sillimanite (Al2SiO5), (001)-oriented surface, AlSiO2-terminated, with 2 O beneath by r2SCAN => perpendicular relaxation of the outermost aluminum atoms away from the slab's central plane -0.75 Å, perpendicular relaxation of the outermost silicon atoms away from the slab's central plane -0.93 Å
Rb2S3 (010) (Cmc21), Rb-terminated, with Rb and 2 S beneath by r2SCAN+rVV10 => perpendicular relaxation of the outermost rubidium atoms away from the slab's central plane -0.18 Å
ScFeB4 (100) (Pbam), terminated by B (out of ScFeB), with B, ScFe (out of ScFeB) and B beneath by r2SCAN => perpendicular relaxation of the outermost boron atoms away from the slab's central plane -0.30 Å
LiNbF6 (R-3), (10-14) surface, ending in half a plane of F over half a plane of F and LiNbF2 by r2SCAN => perpendicular relaxation of the outermost fluorine atoms away from the slab's central plane 0.11 Å
Y2IrAgC (110) (P4/mmm), terminated by a half-occupied layer of Y, with IrAgC beneath by r2SCAN => perpendicular relaxation of the outermost yttrium atoms away from the slab's central plane -0.12 Å
Y6Ru2In (100) (Immm), Y-terminated, with Y and Y2Ru2In beneath by r2SCAN => perpendicular relaxation of the outermost yttrium atoms away from the slab's central plane -0.33 Å
MgFeCrO4 (Imma), (110) surface, ending in half a plane of Mg over 2 O by r2SCAN+U => perpendicular relaxation of the outermost magnesium atoms away from the slab's central plane -0.85 Å
Sc5SiSe5 (001) (C2/m), terminated by a half-occupied layer of Se, with ScSe beneath by r2SCAN => perpendicular relaxation of the outermost selenium atoms away from the slab's central plane 0.02 Å
Ni2NbSn (100) (Fm-3m), terminated by a half-occupied layer of Ni, with NbSn beneath by r2SCAN => perpendicular relaxation of the outermost nickel atoms away from the slab's central plane -0.50 Å
Ba4Ru3O10 (010) (Cmce), O-terminated, with Ba and RuO beneath by r2SCAN => perpendicular relaxation of the outermost oxygen atoms away from the slab's central plane -0.01 Å
HfTiO4 (100) (I-4m2), HfTiO4-terminated, with HfTiO4 beneath by r2SCAN => perpendicular relaxation of the outermost titanium atoms away from the slab's central plane -0.26 Å, perpendicular relaxation of the outermost hafnium atoms away from the slab's central plane 0.02 Å
HfVP (210) (Pnma), P-terminated, with Hf beneath by r2SCAN => perpendicular relaxation of the outermost phosphorus atoms away from the slab's central plane 0.01 Å
Sr3Al2Ge4 (100) (C2/m), terminated by a half-occupied layer of Sr, with SrGe beneath by r2SCAN => perpendicular relaxation of the outermost strontium atoms away from the slab's central plane -0.41 Å
Ba2NdMoO6 (1-11) (P-1), O-terminated, with O and O beneath by r2SCAN+U => perpendicular relaxation of the outermost oxygen atoms away from the slab's central plane -0.45 Å
CsNS2O4F2 (P21/c), (10-1) surface, ending in O over N by r2SCAN => perpendicular relaxation of the outermost oxygen atoms away from the slab's central plane -0.23 Å
Hg4TeS3 (110) (Pmn21), HgS-terminated, with Hg beneath by r2SCAN+rVV10 => perpendicular relaxation of the outermost sulfur atoms away from the slab's central plane 0.04 Å, perpendicular relaxation of the outermost mercury atoms away from the slab's central plane -0.47 Å
Ca2PdGe3 (20-21) (P6/mmm), PdGe3-terminated, with 4 Ca beneath by r2SCAN => perpendicular relaxation of the outermost palladium atoms away from the slab's central plane -0.36 Å
Ta3Cr3C (100) (Fd-3m), terminated by a half-occupied layer of Cr2C2, with 2 Cr beneath by r2SCAN => perpendicular relaxation of the outermost chromium atoms away from the slab's central plane -0.35 Å, perpendicular relaxation of the outermost carbon atoms away from the slab's central plane -0.16 Å
TiSn2O6 (101) (P42/mnm), terminated by a half-occupied layer of Ti, with O beneath by r2SCAN => perpendicular relaxation of the outermost titanium atoms away from the slab's central plane -0.41 Å
CrB4 (Immm), (001) surface, ending in 2 B over Cr by r2SCAN => perpendicular relaxation of the outermost boron atoms away from the slab's central plane -0.05 Å
Y5Cu3 (P4/mmm), (100) surface, ending in half a plane of Y2Cu2 over Y3Cu by r2SCAN => perpendicular relaxation of the outermost yttrium atoms away from the slab's central plane -0.33 Å, perpendicular relaxation of the outermost copper atoms away from the slab's central plane -0.32 Å
Sn5TeSe4 (I4), (100) surface, ending in half a plane of SnTe over SnSe by r2SCAN+rVV10 => perpendicular relaxation of the outermost tin atoms away from the slab's central plane -0.27 Å, perpendicular relaxation of the outermost tellurium atoms away from the slab's central plane 0.01 Å
CoAl2Si2 (100) (C2/m), terminated by 2 Al, with Si beneath by r2SCAN => perpendicular relaxation of the outermost aluminum atoms away from the slab's central plane 0.02 Å
SnP2O3Cl8 (010) (P-1), Cl-terminated, with Cl, Cl and Cl beneath by r2SCAN+rVV10 => perpendicular relaxation of the outermost chlorine atoms away from the slab's central plane -0.02 Å
ScZr6In (P4/mmm), (101) surface, ending in half a plane of ZrIn over 2 Zr by r2SCAN => perpendicular relaxation of the outermost zirconium atoms away from the slab's central plane -0.34 Å, perpendicular relaxation of the outermost indium atoms away from the slab's central plane -0.24 Å
high-pressure clinoenstatite (MgSiO3), (001)-oriented surface, O-terminated, with 2 O beneath by r2SCAN => perpendicular relaxation of the outermost oxygen atoms away from the slab's central plane -0.19 Å
2H-BaMnO3 (11-20) (P63/mmc), O-terminated, with BaMnO beneath by r2SCAN+U => perpendicular relaxation of the outermost oxygen atoms away from the slab's central plane -0.16 Å
LiInNb3Cl9 (P-1), (01-1) surface, ending in Cl over Cl, Cl and Li by r2SCAN => perpendicular relaxation of the outermost chlorine atoms away from the slab's central plane 0.02 Å
Sc3Se4 (C2/m), (100) surface, ending in half a plane of Sc over 2 Se by r2SCAN => perpendicular relaxation of the outermost scandium atoms away from the slab's central plane -0.57 Å
CaLa5In3 (P-62m), (10-11) surface, ending in half a plane of LaIn over La and La by r2SCAN => perpendicular relaxation of the outermost indium atoms away from the slab's central plane -0.44 Å, perpendicular relaxation of the outermost lanthanum atoms away from the slab's central plane -0.23 Å
TiNb4S8 (10-10) (P63/mmc), terminated by a half-occupied layer of Nb, with 2 S, 2 S, TiNb2, 2 S, 2 S, 2 Nb and 2 S beneath by r2SCAN => perpendicular relaxation of the outermost niobium atoms away from the slab's central plane -0.22 Å
Ba2MnB6O12 (0001) (R-3), Ba-terminated, with B3O6 beneath by r2SCAN+U => perpendicular relaxation of the outermost barium atoms away from the slab's central plane -0.52 Å